| Compound | Case | Theory | Remark | Reactant adsorption energy (negative if bound) [eV] | Energy change on going from the separated reactants to the separated products [eV] | ΔE_rxn from the separated reactants to the adsorbed products, prior to desorption [eV] | Energy required to desorb the gaseous product [eV] |
|---|---|---|---|---|---|---|---|
| α-cristobalite SiO2(101) with 4.9 Q3 silanols (single Si-OH) per nm² | reaction O-SbBr2* + H2O → O-SbBr(OH)* + HBr (co-reactant's ligand exchange; following O-H* + SbBr3 → O-SbBr2* + HBr; the grafted Sb is bonded to one O of the surface), lateral cell area of 1.63 nm² | ωB97M-V//r2SCAN+rVV10 | not checked against measurements | -0.67 | 0.54 | 0.27 | 0.27 |